| formula | space group | case | functional | remark | result |
|---|---|---|---|---|---|
| monoclinic Ag5Cu3 | C2/m, monoclinic | (100) facet, 4.5 Å film | DFT-r2SCAN | doubtful | DOS near EF (about ±0.2 eV) 0.324 states/eV per atom |
| Y5Bi4S | I4/m | (110) surface, 20.4 Å film | r2SCAN+SOC | - | DOS near EF (about ±0.2 eV) 0.300 states/eV per atom |
| orthorhombic B4CrW3 | Imm2, orthorhombic | (100) facet, 6.1 Å film | DFT-r2SCAN | - | DOS near EF (about ±0.2 eV) 0.567 states/eV per atom |
| trigonal CaSi2SrZn2 | P-3m1, trigonal | (11-20) facet, 6.3 Å film | DFT-PBEsol | - | DOS near EF (about ±0.2 eV) 0.583 states/eV per atom |
| orthorhombic SSc3Se2 | Immm, orthorhombic | (100) facet, 3.7 Å film | DFT-r2SCAN | - | DOS near EF (about ±0.2 eV) 0.672 states/eV per atom |
| rhombohedral Al4Co3 | R-3m, rhombohedral | (10-11) facet, 6.8 Å film | DFT-HSE06 | - | DOS near EF (about ±0.2 eV) 0.265 states/eV per atom; spin polarization P close to the Fermi level 2.30 %; maximum site-projected spin moment 1.715 μ_B |
| monoclinic AgMoZr6 | C2/m, monoclinic | (100) facet, 4.7 Å film | DFT-r2SCAN | - | DOS near EF (about ±0.2 eV) 1.098 states/eV per atom |
| YGe | Pnma | (100) surface, 15.8 Å film | r2SCAN+rVV10 | - | DOS near EF (about ±0.2 eV) 0.592 states/eV per atom |
| tetragonal BaIn5Y4 | P4/mmm, tetragonal | (110) facet, 8.0 Å film | r2SCAN+SOC | - | DOS near EF (about ±0.2 eV) 0.825 states/eV per atom |
| Mg3Ge2 | P43212 | (100) surface, 8.0 Å film | DFT-r2SCAN | - | DOS near EF (about ±0.2 eV) 0.148 states/eV per atom |
| rhombohedral CuGa2LaPt4 | R-3m, rhombohedral | (11-20) facet, 8.5 Å film | BEEF-vdW | - | DOS near EF (about ±0.2 eV) 0.543 states/eV per atom |
| tetragonal Au3Ni | P4/mmm, tetragonal | (110) facet, 8.2 Å film | HSE03 | doubtful | DOS near EF (about ±0.2 eV) 0.490 states/eV per atom |
| YB | Cmcm | (100) surface, 3.5 Å film | DFT-r2SCAN | doubtful | DOS near EF (about ±0.2 eV) 0.505 states/eV per atom |
| cubic GaMgNiRu | F-43m, cubic | (110) facet, 6.3 Å film | BEEF-vdW | - | DOS near EF (about ±0.2 eV) 0.844 states/eV per atom |
| rhombohedral Cu2Ru3TaTi4 | R3m, rhombohedral | - | DFT-HSE06 | - | DOS near EF (about ±0.2 eV) 0.381 states/eV per atom |
| monoclinic Cu5Ni | C2/m, monoclinic | (100) facet, 15.0 Å film | DFT-PBEsol | - | DOS near EF (about ±0.2 eV) 0.461 states/eV per atom |
| rhombohedral AuBaMg2 | R3m, rhombohedral | (11-20) facet, 7.2 Å film | DFT-HSE06 | - | DOS near EF (about ±0.2 eV) 0.501 states/eV per atom |
| orthorhombic Pd5Rh | Cmmm, orthorhombic | (010) facet, 11.6 Å film | optB88-vdW | - | DOS near EF (about ±0.2 eV) 2.046 states/eV per atom |
| trigonal AuBiIn | P3m1, trigonal | - | DFT-r2SCAN | doubtful | DOS near EF (about ±0.2 eV) 0.389 states/eV per atom |
| Au4InSi | P-1 | (100) surface, 4.5 Å film | DFT-HSE06 | doubtful | DOS near EF (about ±0.2 eV) 0.314 states/eV per atom |
| orthorhombic Al2GaRhSc3Sn2 | Amm2, orthorhombic | (010) facet, 6.0 Å film | DFT-PBEsol | doubtful | DOS near EF (about ±0.2 eV) 0.652 states/eV per atom |
| Bi2InPd6 | - | (10-10) surface slab, about 13 Å thick (on the ordered crystal's own axes), with Ag for the outermost Pd | SCAN+rVV10 | - | DOS near EF (about ±0.2 eV) 0.436 states/eV per atom |
| orthorhombic CaCu2Ga4Y | Amm2, orthorhombic | (110) facet, 8.9 Å film | DFT (LDA) | doubtful | DOS near EF (about ±0.2 eV) 0.401 states/eV per atom |
| CaP3 | - | (110) surface slab, about 11 Å thick | DFT-r2SCAN | - | DOS near EF (about ±0.2 eV) 0.394 states/eV per atom |